According to HSE06 hybrid DFT, V_O-Al_Hf in m-hafnium oxide (charge 0, spin 1/2, on the O site with 3 Hf at a mean 2.08 Å, about C1 symmetry, nucleus: Hf with 6 O at 2.03 to 2.22 Å, with the most spin) has a N↑ − N↓ in the atom's Voronoi cell of 0.323 electrons, a spin-up minus spin-down s occupation in the atom's PAW sphere of 0.006 electrons, a p contribution to the site's PAW-sphere spin magnetisation of 0.009 electrons and a d contribution to the site's PAW-sphere spin magnetisation of 0.139 electrons.
At the r2SCAN on HSE06 geometries level, O_N in β-silicon nitride (charge -2, spin 1/2, on the N site with 3 Si at a mean 1.74 Å, about C1 symmetry, nucleus: Si with 4 N at 1.71 to 1.74 Å, 5.1 Å from the atom with the most spin) (remark: this charge is never the stable one) shows a N↑ − N↓ in the atom's Voronoi cell of 0.007 electrons.
According to r2SCAN on HSE06 geometries, V_O-V_O in disilicon dinitride oxide (space group #36) (charge -1, spin 1/2, about Cs symmetry, nucleus: Si with 3 N at 1.76 to 1.80 Å and 1 Si at 2.44 Å, 2.85 Å from the atom with the most spin, mean of 2 alike) has a N↑ − N↓ in the atom's Voronoi cell of 0.148 electrons.
At the DD-PBE0 on HSE06 geometries level, Zn_Si-Zn_Si in diamond cubic silicon (charge -1, spin 1/2, about C2h symmetry, nucleus: Si with 1 Zn at 2.33 Å and 3 Si at 2.33 to 2.36 Å, 4.02 Å from the atom with the most spin, mean of 2 alike) (remark: probably depends on the cell's size) shows a N↑ − N↓ in the atom's Voronoi cell of 0.002 electrons.
According to HSE06 hybrid DFT, a vacancy of Si next to interstitial F in 4H-SiC (space group P63mc) (4H polytype, charge -1, spin 1, on the hexagonal site of Si, about Cs symmetry, nucleus: Si with 4 C at 1.82 to 1.90 Å, 1.82 Å from the atom with the most spin) has a N↑ − N↓ in the atom's Voronoi cell of 0.008 electrons, a spin-up minus spin-down s occupation in the atom's PAW sphere of -0.003 electrons, a p contribution to the site's PAW-sphere spin magnetisation of -0.005 electrons and a d contribution to the site's PAW-sphere spin magnetisation of 0.008 electrons.
According to r2SCAN on HSE06 geometries, Cu_C in cubic diamond (carbon) (charge -1, spin 1, about C2v symmetry, nucleus: C with 4 C at 1.53 to 1.55 Å, 3.86 Å from the atom with the most spin, mean of 4 alike) has a N↑ − N↓ in the atom's Voronoi cell of 0.017 electrons.
At the PBEsol on HSE06 geometries level, Fe_Ti in anatase titanium dioxide (charge -2, spin 2, about D2d symmetry, nucleus: Ti with 6 O at 1.87 to 2.02 Å, 3.02 Å from the atom with the most spin, mean of 4 alike) shows a N↑ − N↓ in the atom's Voronoi cell of -0.004 electrons.
At the HSE06 hybrid DFT level, Znᵢ-N_O in zincite (zinc oxide) (charge +2, spin 1/2, about C1 symmetry, nucleus: Zn with 3 O at 1.85 to 2.20 Å, 1 N at 1.97 Å and 2 Zn at 2.48 to 2.67 Å, 1.97 Å from the atom with the most spin) shows a N↑ − N↓ in the atom's Voronoi cell of 0.007 electrons, a spin-up minus spin-down s occupation in the atom's PAW sphere of -0.005 electrons, a p contribution to the site's PAW-sphere spin magnetisation of -0.006 electrons and a d contribution to the site's PAW-sphere spin magnetisation of 0.017 electrons.